DFT results

## inverse spinel MgGa2O4 (space group Imma), +2.25% uniaxial strain along [001]
GGA-PBE results
remark: doubtful: the differences between the cells may be largely numerical noise or rounding
hole eff. mass (directional harmonic avg.): 1.473 m_0

## HfTi3O8 (space group C2/m)
r²SCAN results
hole eff. mass (directional harmonic avg.): 2.327 m_0

## tetragonal ordered In0.5Ga1.5BP3 (space group P-4m2)
GGA-PBE results
hole eff. mass (directional harmonic avg.): 0.250 m_0

## rhombohedral ordered Mg0.5Zn0.5Se (space group R3m)
PW91 results
hole eff. mass (directional harmonic avg.): 0.319 m_0